Simulation summary

At the PBEsol ΔSCF on r2SCAN+rVV10 geometries level, a surface Ni atom (bonded to H and 4 Si; 0.1 Å above the adsorbate-free surface's top heavy atom; one of 2 alike) beside reacted SiH(NMe2)3 (split into C6H18N3Si (on Si) and H (on Ni)) on pristine (010) facet of Pnma NiSi (smallest lattice constant b) (surface concentration Γ = 0.89 nm⁻²) (remark: its lab check passed, but had no case like this; the thin slab distorts; the surface is metastable, as it has a lower form; its calibration, in a metal, may not carry over; other products may be lower) shows a Ni 2p3/2 BE (vs. EF, one-point calibration to experiment) of 853.05 eV.

According to RPBE ΔSCF on r2SCAN+rVV10 geometries, a surface Ni atom (bonded to 6 Al and 4 Ni, and to Si of the adsorbate; 0.1 Å below the adsorbate-free surface's top heavy atom) beside reacted SiH(NMe2)3 (split into C6H18N3Si (on Al and Ni) and H (on Ni)) on bare NiAl(110) (coverage 1.08 per nm²) (remark: its lab check passed, but had no case like this; other products may be lower) has a Ni 2p3/2 BE (vs. EF, one-point calibration to experiment) of 853.34 eV and a Ni 2p3/2 chemical shift referenced to the substrate's own Ni 2p3/2 line of 0.47 eV.